Simulation summary

crystal	symmetry	system	functional	remark	result
monoclinic HfO2	P21/c	Ba on Hf's site next to Ba on Hf's site, charge -1, spin 1/2, about C1 symmetry, nucleus: Ba with 10 O at 2.32 to 3.31 Å, part of the defect, 2.45 Å from the atom with the most spin	DD-PBE0 on HSE06 geometries	this charge is never the stable one; the isotropic part lacks core polarization	isotropic ¹³⁷Ba hyperfine coupling a 61.9 MHz; anisotropic ¹³⁷Ba hyperfine parameter b (A∥ = a + 2b) 23.2 MHz
dehydrated amorphous SiO₂ surface exposing strained silicon atoms and bearing 1.4 free OH groups per square nanometer	-	C atom (in C8H11O2Si; bonded to 3 H and O; one of 2 alike) of reacted SiPh(OMe)3 (split into C8H11O2Si (on O) and CH3O (on Si)), coverage 0.69 per nm²	r2SCAN ΔSCF on r2SCAN+rVV10 geometries	not checked against measurements; one small patch, and a learned potential made the glass; the surface is metastable, as it has a lower form; other products may be lower	initial-state part of the C 1s shift (relative to C bonded to 3 H and O in gaseous SiPh(OMe)3) -0.27 eV
Si	Fd-3m, #227	Ga replacing Si at a full screw dislocation, Burgers vector 1/2⟨110⟩, line along ⟨110⟩, core structure: glide set, reconstructed with a double period, one defect per 15.4 Å of line	r²SCAN	this method missed its lab check	dislocation binding energy for a Fermi level 0.21 eV above the valence band maximum, positive if attractive 0.24 eV; dislocation binding energy for a Fermi level 0.57 eV above the valence band maximum, positive if attractive 0.24 eV
gas-phase reaction WCl₆ + PH₃ → W(PH₂)Cl₅ + HCl	-	-	ωB97X-D3(BJ)	-	new W–P bond length in the first product 2.40 Å; Mayer bond order (MBO) of the newly formed W–P bond in the first product 1.28; Hirshfeld partial charge on the W atom of the first product 0.47 e; distance between the newly bonded H and Cl atoms in the second product 1.28 Å; second-product Mayer bond order for the newly created H–Cl bond 0.99